Computed values

According to r²SCAN+rVV10, the reaction Si-Si + HCl → Si-Cl + H-Si of one molecule with one Si-Si bond in silicon-rich amorphous SiN:H containing 13 at.% hydrogen (modeled as Si52N56H16) (at one 2.43 Å bond picked for a low transition state, with the attacked Si bonded to 1 H, 2 N and 1 Si, and the leaving Si to 3 N and 1 Si at angles of 91°, 98° and 145° to the bond, at the transition state) (remark: the glass is a bond-switching model) has a QTAIM charge of the attacked Si center of 2.63 e, a net Bader charge on the departing Si of 2.64 e, a Bader effective charge of the Cl atom originating from the molecule of -0.60 e and a QTAIM charge of the transferred H atom of -0.33 e. At the r²SCAN+rVV10 level, the reaction Si-O + H2 → Si-H + H-O of one molecule with one Si-O bond in La2Si2O7 with an amorphous structure (in the product, attacked Si[4O] on a representative 1.63 Å bond, leaving O[1Si, 2La] at 103° and 134° to the bond) (remark: a learned potential made the glass; other bonds change too) shows a QTAIM charge of the attacked Si center of 3.11 e, a net Bader charge on the departing O of -1.34 e, a Bader charge q of the attacking H from the incoming molecule of -0.70 e and a QTAIM charge of the transferred H atom of 0.63 e. At the r²SCAN+rVV10 level, the reaction Si-C + H2S → Si-SH + H-C of one molecule with one Si-C bond in a-SiOCN containing 11 at.% H (Si40O40N18C10H14 cell) (at one 2.03 Å bond picked for a low transition state, with the attacked Si bonded to 1 O, 1 N and 2 C, and the leaving C to 4 Si at angles of 99°, 115° and 116° to the bond, in the product) (remark: the glass is a bond-switching model) shows a QTAIM charge of the attacked Si center of 2.90 e, a net Bader charge on the departing C of -2.19 e, a Bader effective charge of the S atom originating from the molecule of -0.59 e and a QTAIM charge of the transferred H atom of 0.09 e. According to r²SCAN+rVV10, the reaction Si-O + H2 → Si-H + H-O of one molecule with one Si-O bond in amorphous SiOₓ with x = 1.75 (modelled as Si40O70) (at one 1.63 Å bond picked for a low product, with the attacked Si bonded to 4 O, and the leaving O to 2 Si at an angle of 139° to the bond, with the molecule beside it, before it reacts) (remark: the glass is a bond-switching model) has a QTAIM charge of the attacked Si center of 3.26 e, a net Bader charge on the departing O of -1.63 e, a Bader charge q of the attacking H from the incoming molecule of 0.01 e and a QTAIM charge of the transferred H atom of -0.01 e. According to r²SCAN+rVV10, the reaction Si-CH3 + HBr → Si-Br + CH4 of one molecule with one Si-CH3 bond in Si30C10O55H30 model of organosilicate glass (SiCOH) with a methyl-to-silicon ratio of 1:3 (after the molecule has cleaved one typical 1.83 Å bond between the attacked Si center with 3 O and 1 C ligands and a leaving C connected to 3 H and 1 Si at 110, 110 and 112 degrees to that bond) (remark: the glass is a bond-switching model) has a QTAIM charge of the attacked Si center of 3.15 e and a Bader effective charge of the Br atom originating from the molecule of -0.70 e. At the r²SCAN+rVV10 level, the reaction Si-O + HCl → Si-Cl + H-O of one molecule with one Si-O bond in Si4O5N2 with an amorphous structure (at one 1.64 Å bond picked for a low transition state and for a low product, with the attacked Si bonded to 3 O and 1 N, and the leaving O to 2 Si at an angle of 94° to the bond, in the product) (remark: a learned potential made the glass) shows a QTAIM charge of the attacked Si center of 3.14 e, a net Bader charge on the departing O of -1.49 e, a Bader effective charge of the Cl atom originating from the molecule of -0.75 e and a QTAIM charge of the transferred H atom of 0.67 e. At the r²SCAN+rVV10 level, the reaction Si-H + H2S → Si-SH + H2 of one molecule with one Si-H bond in hydrogenated amorphous silicon, with 10% H (modelled as H12Si108) (at one 1.49 Å bond picked as typical, with the attacked Si bonded to 2 H and 2 Si, and the leaving H to 1 Si, at the transition state) (remark: a learned potential made the glass) shows a QTAIM charge of the attacked Si center of 1.43 e, a net Bader charge on the departing H of -0.48 e, a Bader effective charge of the S atom originating from the molecule of -0.41 e and a QTAIM charge of the transferred H atom of 0.18 e.